First-principles data

| crystal | case | theory | remark | segregation energy relative to a substitutional site in bulk Cu (negative = favorable segregation) [eV] |
|---|---|---|---|---|
| Re at the coincidence interface of Cu(111) with Si-terminated 3C-SiC(111) | substituting on the most compressed Cu site, one solute atom per 0.72 nm², matched at 13:9 surface cells, rotated by 13.9°, SiC strained by -1.4% and -1.4% | r2SCAN meta-GGA | not checked against measurements; an idealized interface, with no sites tried inside the SiC | -0.26 |